H-covered Si(001)-2×1, band of the Ge-H stretch of GeH bonded to three Si (one mode per cell) at the reacting site after the step H* + H* → H2(g) (with one atom from each of two neighbouring top atoms that aren't dimerised (SiH-H and GeH-H); each site atom also has an outer H), 2.4 nm² cell; r2SCAN+rVV10 (remark: the product may have lower forms); d_avg of the bonds involved in the stretching mode 1.539 angstrom; Cartesian interatomic force constant along the bond 15.1 eV/Å²
bare α-quartz SiO2(0001), closed by siloxane bridges, band of the Si-N stretch of N bonded to two C and two Si (mixed with the N-C stretch of CH2 bonded to C and N; one mode per cell) at the reacting site after the step Hf(NEtMe)4 → Hf(NEtMe)3* + NEtMe*, cell area 1.4 nm²; r2SCAN+rVV10 (remark: the product may have lower forms); d_avg of the bonds involved in the stretching mode 1.840 angstrom; Cartesian interatomic force constant along the bond 9.5 eV/Å²
β-Si3N4(0001) with 6.0 NH2 and 6.0 NH per nm², band of the Si-N stretch of NH2 bonded to Si (mixed with the motion of the slab's own bonds; one mode per cell) at the reacting site after the step N-H* + HfCp(NMe2)3 → N-Hf(C5H5)(NMe2)2* + HNMe2, 1.5 nm² cell; rev-vdW-DF2 (remark: the product may have lower forms); d_avg of the bonds involved in the stretching mode 1.733 angstrom